First-principles data

## bare CoSi2(111), ending in a Si-Co-Si trilayer, ordered monolayer of the amine C12H27N (R-NH2 → RNH2*, R = dodecyl), 4.1 × 10¹⁴ molecules/cm², 2 per cell
BEEF-vdW on rev-vdW-DF2 geometries results
remark: this kind of calculation missed its lab check; such changes were mostly too negative; not every molecule is bonded to the surface
change in work function on coating: -2.40 eV

## amorphous gallium zinc oxide with an atomic Ga:Zn ratio of 5:1, O atom (of a hydroxyl; neighbours Ga at 1.87 Å (which has 4 O), Ga at 1.91 Å (4 O); H at 1.009 Å; 1.01 Å from the defect) at interstitial H (charge +1; as a hydroxyl; nearest metals Ga at 2.4 Å, Ga at 2.5 Å, Ga at 2.5 Å, Zn at 3.0 Å and Ga at 3.1 Å)
DFT (r2SCAN) results
remark: such values missed their lab check; a learned potential made the glass; the sign means little, as η is near 1
quadrupole coupling C_Q of ¹⁷O: 5.08 MHz
field-gradient asymmetry η: 0.80

## Hf(CH₃)F₃···Ga(CH₃)₂F product complex formed by gas-phase ligand exchange between HfF₄ and Ga(CH₃)₃, spin multiplicity 1
r²SCAN-D4//ωB97X-D3(BJ) results
remark: not checked against measurements
enthalpy at 298 K relative to the separated reactants: -66.2 kJ/mol

## aqueous reaction of water with the AlN model cluster Al(NH₂)₂(NH₃)-NHAl(NH₂)₂(NH₃) that breaks the Al–N bond, hydrolytic cleavage in neat water with 3 additional explicit waters
r²SCAN-D4/SMD//B3LYP-D4 results
remark: this method missed its lab check; the metal has fewer neighbors than in many solids, so may react far more easily than its film; the metal may hold too few waters; ωB97M-V's barriers on metals are below measured ones; forms with a further bridge, which can be much lower, were left out
Gibbs energy barrier at 25 °C (largest rise from the reactants or any minimum reached first): 33.5 kJ/mol
log10 of the Eyring rate per bond in s⁻¹ (25 °C, in pure water): 6.9